First-principles data

At the r2SCAN+rVV10 level, a surface N atom (bonded to 3 Al, and to Ti of the adsorbate; 0.2 Å above the adsorbate-free surface's top heavy atom) beside the adsorbed product of the step Ti(NMe2)4 → Ti(NMe2)3* + NMe2* on bare AlN(10-10) (coverage 1.08 per nm²) (remark: the product may have lower forms) shows a distance from N to its nearest bonded Al neighbour of 1.92 Å, a longest N–Al bond of 2.05 Å and a d(N–Ti_ads) of 2.05 Å.